{"formula": "a-InGaZnO (In:Ga:Zn = 2:3:1) with one O atom replaced by F", "case": "n-type limit (EF at the CBM), chemical potentials set by ½F2 and ½O2, original first shell of the O site: Ga at 1.87 Å, In at 2.12 and 2.14 Å", "xc": "HSE06 (relaxed in HSE06)", "remark": "a learned potential made the glass; not checked against measurements; one site in one model; includes a lasting rearrangement of the glass", "formation energy (charge -1) [eV]": -0.64}
{"formula": "SiH2F* on Co/Si-terminated CoSi(100)", "xc": "r²SCAN+rVV10//rev-vdW-DF2", "remark": "the same calculation in rev-vdW-DF2 missed its lab check; the slab's lower magnetic state isn't used", "formation energy (against HF(g), SiH4(g) and H2(g)) [eV]": -2.75}
{"formula": "one added water molecule (whole or as two hydroxyls) in amorphous In-Ga-Zn oxide (In:Ga:Zn = 1:2:1)", "case": "at a site beside a void where it rests at charge 0 as two hydroxyls, with O bonded to Ga at 1.92 Å, Ga at 2.03 Å, and O bonded to Ga at 1.92 Å, Ga at 2.03 Å, Fermi level at the conduction band minimum, against water vapour", "xc": "r2SCAN meta-GGA", "remark": "a learned potential made the glass; not checked against measurements, and a related check on crystals missed; without dispersion; one site in one model; includes a lasting rearrangement of the glass", "formation energy (charge 0) [eV]": -1.37}
{"formula": "N* on Ru(0001) with 5.9 pre-adsorbed NH* per nm²", "case": "supercell area of 1.02 nm²", "xc": "rev-vdW-DF2", "remark": "this method missed its lab check on clean surfaces", "formation energy (against NH3(g) and H2(g)) [eV]": 0.06, "change in adsorption energy from the clean surface (positive if weaker) [eV]": 0.43}
{"formula": "substitutional F on the O site in amorphous Ga-Zn-O (Ga:Zn = 1:5)", "case": "oxygen position formerly bound to gallium (1.84 Å) and zinc (1.96, 2.06, 2.15 Å), electron chemical potential at the CBM, atomic references ½F2 and ½O2", "xc": "HISS", "remark": "a learned potential made the glass; not checked against measurements; one site in one model", "formation energy (charge +1) [eV]": 0.11}
{"formula": "Ta(CH3)(NH)Cl2 adsorbed on N-terminated ε-TaN(10-11)", "xc": "RPBE//rev-vdW-DF2", "remark": "the same calculation in rev-vdW-DF2 missed its lab check; some starts fell apart, so it may be short-lived", "formation energy (against Ta(s), CH4(g), HCl(g), NH3(g) and H2(g)) [eV]": -3.91}
{"formula": "interstitial O in a non-crystalline In-Ga-Zn mixed oxide (In:Ga:Zn = 1:1:4 by moles of metal)", "case": "at a site where it rests at charge 0 as a peroxide ion, with O bonded to Zn at 1.94 Å, Zn at 1.94 Å, In at 2.54 Å, and O bonded to In at 2.12 Å, Zn at 2.21 Å, Fermi level at the conduction band minimum, against ½O2", "xc": "HSE06 (relaxed in HSE06)", "remark": "a learned potential made the glass; not checked against measurements, and a related check on crystals missed; one site in one model; a lower form of another sort isn't counted", "formation energy (charge -1) [eV]": 0.34}
{"formula": "interstitial N2 in amorphous In-Ga-O (In:Ga = 1:2)", "case": "void-adjacent site where it sits as molecular N2 in charge state 0, neither N bonded to a metal, EF at the CBM, relative to N2 gas", "xc": "r2SCAN meta-GGA", "remark": "a learned potential made the glass; not checked against measurements; without dispersion; one site in one model; includes a lasting rearrangement of the glass", "formation energy (charge 0) [eV]": 1.70}
{"formula": "SiH2Cl* on Si/Ti-terminated Ti5Si3(0001)", "xc": "rev-vdW-DF2", "remark": "this method missed its lab check; the program warned about an electronic state", "formation energy (against SiH4(g), HCl(g) and H2(g)) [eV]": -3.14}
{"formula": "adsorbed SiHF on Mo(111)", "xc": "r²SCAN+rVV10//rev-vdW-DF2", "remark": "the same calculation in rev-vdW-DF2 missed its lab check; some starts fell apart, so it may be short-lived", "formation energy (against HF(g), SiH4(g) and H2(g)) [eV]": -3.50}
{"formula": "cyclo[CCHCHCHCHCHCHCH] adsorbed on Al-terminated θ-CuAl2(001)", "xc": "optB88-vdW//rev-vdW-DF2", "remark": "the same calculation in rev-vdW-DF2 missed its lab check", "formation energy (against CH4(g) and H2(g)) [eV]": 8.78}
{"formula": "SiCl2SiCl3 adsorbed on Si-terminated C54-TiSi2(111) precovered with 8.8 Si per nm²", "case": "1.36 nm² cell", "xc": "optB88-vdW//rev-vdW-DF2", "remark": "the same calculation in rev-vdW-DF2 missed its lab check on clean surfaces", "formation energy (against HCl(g), SiH4(g) and H2(g)) [eV]": -5.19, "change in adsorption energy from the clean surface (positive if weaker) [eV]": 0.16}
{"formula": "Mo(N(CH3)2)2 adsorbed on a (110)-oriented, silicon-terminated Mo3Si substrate", "xc": "optB88-vdW//rev-vdW-DF2", "remark": "the same calculation in rev-vdW-DF2 missed its lab check", "formation energy (against Mo(s), CH4(g), NH3(g) and H2(g)) [eV]": 2.22}
{"formula": "cyclo[CH2CH2CH2CH2CH2CH] adsorbed on Mo/N-terminated β-Mo2N(001)", "xc": "optB88-vdW//rev-vdW-DF2", "remark": "the same calculation in rev-vdW-DF2 missed its lab check", "formation energy (against CH4(g) and H2(g)) [eV]": 3.40}
{"formula": "interstitial F in a non-crystalline In-Ga-Zn mixed oxide (In:Ga:Zn = 2:1:3 by moles of metal)", "case": "fluoride site at q = -1, bond lengths F–Ga 1.86 Å and F–In 2.23 Å, EF at the CBM, referenced to ½F2", "xc": "DD-PBE0", "remark": "a learned potential made the glass; not checked against measurements; one site in one model", "formation energy (charge -1) [eV]": -3.48}
{"formula": "O vacancy near where Al2O3 meets the (0001) face of 4H-SiC", "case": "1.8 Å into the amorphous Al2O3 from interface 2, the C face, (000-1), of 4H-SiC against Al2O3, at a site bonded to 3 Al, Fermi level at the VBM of 4H-SiC, against O2 molecules", "xc": "HSE06 hybrid DFT", "remark": "one site in one model; includes a wider rearrangement of the stack; not converged with the cell's size; a lower structure may be missing; not checked against measurements", "formation energy (charge +2) [eV]": 3.97}
{"formula": "amorphous InGaZnO4 with one O atom replaced by N", "case": "site average, EF at the conduction-band edge, referenced to ½N2 and ½O2", "xc": "DD-PBE0", "remark": "a learned potential made the glass; not checked against measurements, and a related check on crystals missed", "formation energy (charge +1) [eV]": 6.17, "formation energy (charge -1) [eV]": 3.49}
{"formula": "interstitial O2 in amorphous Ga-Zn-O (Ga:Zn = 1:2)", "case": "site: beside a void, form at q = 0: triplet O2, metal bonds: none on either O, EC − EF = 0 eV, reference: O2(g)", "xc": "HSE06 hybrid DFT", "remark": "a learned potential made the glass; not checked against measurements, and a related check on crystals missed; without dispersion; one site in one model", "formation energy (charge 0) [eV]": 0.35, "formation energy (charge -1) [eV]": -0.33, "formation energy (charge -2) [eV]": -1.15}
{"formula": "Al(dmap)(CH3) adsorbed on Al/Ni-terminated NiAl(110)", "case": "dmap: 1-dimethylamino-2-propoxide", "xc": "RPBE//rev-vdW-DF2", "remark": "the same calculation in rev-vdW-DF2 missed its lab check", "formation energy (against Al(s), CH4(g), H2O(g), NH3(g) and H2(g)) [eV]": 4.64}
{"formula": "atomic Si adsorbed on Si-terminated CoSi2(111) precovered with 16.1 Si per nm²", "case": "supercell area of 1.12 nm²", "xc": "rev-vdW-DF2", "remark": "this method missed its lab check on clean surfaces", "formation energy (against SiH4(g) and H2(g)) [eV]": 0.26, "change in adsorption energy from the clean surface (positive if weaker) [eV]": 0.53}
{"formula": "Pt(CH2CHCH2) on the Si-terminated PtSi(011) surface (axes b < a < c)", "xc": "rev-vdW-DF2", "remark": "this method missed its lab check", "formation energy (against Pt(s), CH4(g) and H2(g)) [eV]": 1.88}
{"formula": "adsorbed CHC on Si-terminated tetragonal MoSi2(112)", "xc": "optB88-vdW//rev-vdW-DF2", "remark": "the same calculation in rev-vdW-DF2 missed its lab check", "formation energy (against CH4(g) and H2(g)) [eV]": 2.45}
{"formula": "SiH2I* on mixed Ru/Si-terminated RuSi(110) (CsCl structure)", "xc": "rev-vdW-DF2", "remark": "this method missed its lab check", "formation energy (against SiH4(g), HI(g) and H2(g)) [eV]": -2.31}
{"formula": "aluminum adatom on the (331) face of fcc aluminum", "case": "larger 135-site slab cell, bulk-terminated surface", "xc": "RPBE", "remark": "not checked against measurements", "formation energy (against the bulk) [eV]": 0.11}
{"formula": "V_Ti in a-Ti47N33O20", "case": "mean of the per-site values", "xc": "RPBE on r²SCAN geometries", "remark": "not checked against measurements; a learned potential made the glass; sites were chosen for an easy hop of the host's atom", "formation energy (against bulk Ti) [eV]": 1.75}
{"formula": "SiClF on Si-terminated NiSi2(111)", "xc": "rev-vdW-DF2", "remark": "this method missed its lab check", "formation energy (against HF(g), SiH4(g), HCl(g) and H2(g)) [eV]": -2.23}
{"formula": "C2* on Al/Ir-terminated IrAl(110)", "xc": "RPBE//rev-vdW-DF2", "remark": "the same calculation in rev-vdW-DF2 missed its lab check", "formation energy (against CH4(g) and H2(g)) [eV]": 4.15}
{"formula": "interstitial N2 molecule in 10:1:1 amorphous In-Ga-Zn oxide (ratio In:Ga:Zn)", "case": "void-adjacent site where it sits as molecular N2 in charge state 0, neither N bonded to a metal, EF at the CBM, relative to N2 gas", "xc": "HISS", "remark": "a learned potential made the glass; not checked against measurements; without dispersion; one site in one model", "formation energy (charge 0) [eV]": 1.36}
{"formula": "OH on Rh(111) with 11.9 preadsorbed O atoms per nm²", "case": "supercell area of 1.01 nm²", "xc": "RPBE//rev-vdW-DF2", "remark": "the same calculation in rev-vdW-DF2 missed its lab check on clean surfaces", "formation energy (against H2O(g) and H2(g)) [eV]": 1.27, "change in adsorption energy from the clean surface (positive if weaker) [eV]": 0.73}
{"formula": "interstitial F in a non-crystalline In-Ga-Zn mixed oxide (In:Ga:Zn = 2:1:1 by moles of metal)", "case": "fluoride site at q = -1, bond lengths F–Ga 2.05 Å and F–In 2.41 Å, EF at the CBM, referenced to ½F2", "xc": "HSE06 (relaxed in HSE06)", "remark": "a learned potential made the glass; not checked against measurements; one site in one model", "formation energy (charge -1) [eV]": -2.57}
{"formula": "SiHI2 on Si-terminated HfSi(210) (b < c < a setting)", "xc": "RPBE//rev-vdW-DF2", "remark": "the same calculation in rev-vdW-DF2 missed its lab check; an adsorbate has partly split", "formation energy (against HI(g), SiH4(g) and H2(g)) [eV]": -2.35}
{"formula": "Pt(acac) adsorbed on Pt(111)", "case": "acac: acetylacetonate", "xc": "optB88-vdW//rev-vdW-DF2", "remark": "the same calculation in rev-vdW-DF2 missed its lab check", "formation energy (against Pt(s), CH4(g), H2O(g) and H2(g)) [eV]": 5.14}